Computed values

1. clean InAs(001) β2(2×4), neutral P atom on As's site, cell cross-section 2.96 nm² parallel to the surface: RPBE//r²SCAN+rVV10 (remark: r2SCAN+rVV10 missed its lab check) E_seg, 7th atomic layer → surface layer, negative if favorable 0.22 eV, segregation energy from the seventh atomic layer to the third atomic layer (a fourfold site) (negative if favourable) -0.06 eV, segregation energy from the seventh atomic layer to the third atomic layer (a threefold site next to one anion) (negative if favourable) 0.19 eV, segregation energy from layer 7 to layer 5, negative if favored -0.06 eV